[r²SCAN] cubic praseodymium nickel silicide Pr3Ni6Si2 (Im-3m) (remark: metallic, and in good metals electrons carry most of the heat): bulk over shear modulus = 1.94, longitudinal sound speed = 4.92 km/s, transverse sound speed = 2.72 km/s, mean sound speed = 3.03 km/s, Debye temperature = 356 K, minimum lattice thermal conductivity = 0.90 W/(m K)
[r²SCAN] tetragonal magnesium platinum germanide MgPt7Ge2 (I4/mmm) (remark: metallic, and in good metals electrons carry most of the heat): bulk over shear modulus = 3.36, longitudinal sound speed = 4.20 km/s, transverse sound speed = 1.94 km/s, mean sound speed = 2.18 km/s, Debye temperature = 258 K, minimum lattice thermal conductivity = 0.71 W/(m K)
[r²SCAN] tetragonal barium nickel ruthenium phosphide BaNiRuP2 (I-4m2) (remark: metallic, and in good metals electrons carry most of the heat): bulk over shear modulus = 1.93, longitudinal sound speed = 4.83 km/s, transverse sound speed = 2.67 km/s, mean sound speed = 2.98 km/s, Debye temperature = 332 K, minimum lattice thermal conductivity = 0.79 W/(m K)
[r²SCAN] cubic FeZn7 intermetallic (Fm-3m) (remark: metallic, and in good metals electrons carry most of the heat): bulk over shear modulus = 2.60, longitudinal sound speed = 4.42 km/s, transverse sound speed = 2.23 km/s, mean sound speed = 2.50 km/s, Debye temperature = 312 K, minimum lattice thermal conductivity = 0.87 W/(m K)
[r²SCAN+U] triclinic CaLaFeSbO6 (P1): bulk over shear modulus = 2.53, longitudinal sound speed = 6.14 km/s, transverse sound speed = 3.12 km/s, mean sound speed = 3.50 km/s, Debye temperature = 447 K, minimum lattice thermal conductivity = 1.3 W/(m K)
[r²SCAN+rVV10] tetragonal calcium lanthanum indium nitride Ca2LaInN (P4/mmm) (remark: metallic, and in good metals electrons carry most of the heat): bulk over shear modulus = 1.55, longitudinal sound speed = 4.89 km/s, transverse sound speed = 2.88 km/s, mean sound speed = 3.19 km/s, Debye temperature = 326 K, minimum lattice thermal conductivity = 0.70 W/(m K)
[r²SCAN] hexagonal Y2Ni2GeSi (P-6m2) (remark: metallic, and in good metals electrons carry most of the heat): bulk over shear modulus = 2.62, longitudinal sound speed = 5.17 km/s, transverse sound speed = 2.60 km/s, mean sound speed = 2.92 km/s, Debye temperature = 329 K, minimum lattice thermal conductivity = 0.83 W/(m K)
[r²SCAN] orthorhombic ScIrAl intermetallic (Pnma) (remark: metallic, and in good metals electrons carry most of the heat): bulk over shear modulus = 3.37, longitudinal sound speed = 4.87 km/s, transverse sound speed = 2.24 km/s, mean sound speed = 2.53 km/s, Debye temperature = 292 K, minimum lattice thermal conductivity = 0.79 W/(m K)
[r²SCAN] GdLu7O12 (I212121): bulk over shear modulus = 2.22, longitudinal sound speed = 5.26 km/s, transverse sound speed = 2.79 km/s, mean sound speed = 3.12 km/s, Debye temperature = 384 K, minimum lattice thermal conductivity = 1.0 W/(m K)
[r²SCAN] cubic TaFeRhZn intermetallic (F-43m) (remark: metallic, and in good metals electrons carry most of the heat): bulk over shear modulus = 1.66, longitudinal sound speed = 4.26 km/s, transverse sound speed = 2.46 km/s, mean sound speed = 2.73 km/s, Debye temperature = 338 K, minimum lattice thermal conductivity = 0.88 W/(m K)
[r²SCAN] Ni2Zn5 (P4/mbm) (remark: metallic, and in good metals electrons carry most of the heat): bulk over shear modulus = 2.81, longitudinal sound speed = 4.82 km/s, transverse sound speed = 2.37 km/s, mean sound speed = 2.66 km/s, Debye temperature = 336 K, minimum lattice thermal conductivity = 0.96 W/(m K)
[r²SCAN] orthorhombic dipalladium trioxide (Cmmm) (remark: metallic, and in good metals electrons carry most of the heat): bulk over shear modulus = 4.07, longitudinal sound speed = 5.84 km/s, transverse sound speed = 2.51 km/s, mean sound speed = 2.84 km/s, Debye temperature = 376 K, minimum lattice thermal conductivity = 1.2 W/(m K)
[r²SCAN] tetragonal CoNi6Rh intermetallic (P4/mmm) (remark: metallic, and in good metals electrons carry most of the heat): bulk over shear modulus = 2.14, longitudinal sound speed = 6.08 km/s, transverse sound speed = 3.26 km/s, mean sound speed = 3.64 km/s, Debye temperature = 486 K, minimum lattice thermal conductivity = 1.4 W/(m K)
[r²SCAN+U] tetragonal ZnCoGeO4 (P4_122): bulk over shear modulus = 2.39, longitudinal sound speed = 6.99 km/s, transverse sound speed = 3.63 km/s, mean sound speed = 4.06 km/s, Debye temperature = 554 K, minimum lattice thermal conductivity = 1.7 W/(m K)
[r²SCAN] tetragonal Zr5Mn4Rh intermetallic (P4/mmm) (remark: metallic, and in good metals electrons carry most of the heat): bulk over shear modulus = 2.77, longitudinal sound speed = 4.42 km/s, transverse sound speed = 2.18 km/s, mean sound speed = 2.45 km/s, Debye temperature = 275 K, minimum lattice thermal conductivity = 0.69 W/(m K)
[r²SCAN] BaRh2SnGe (I4mm) (remark: metallic, and in good metals electrons carry most of the heat): bulk over shear modulus = 1.69, longitudinal sound speed = 3.82 km/s, transverse sound speed = 2.20 km/s, mean sound speed = 2.44 km/s, Debye temperature = 256 K, minimum lattice thermal conductivity = 0.57 W/(m K)